First-principles data

Compound  Symmetry  Theory  V/N [Å^3/atom]
Mg2ZnTe3  Cc  r²SCAN  32.0
Hf3Pd5  P4/mmm  r2SCAN+rVV10  16.9